compound; symmetry; case; functional; remark; average lattice thermal conductivity at room temperature (r2SCAN+U) [W m-1 K-1]; smallest principal value of the lattice thermal conductivity tensor at room temperature from the Boltzmann transport equation with r²SCAN+U [W m-1 K-1]; ratio of κ_ph along the most conductive direction to that along the least conductive (300 K, Boltzmann equation, r²SCAN+U)
lanthanum molybdenum oxide (LaMoO3); No. 62; temperature: 300; Boltzmann equation in r2SCAN+U; without scattering by spins; 5.20; 4.98; 1.08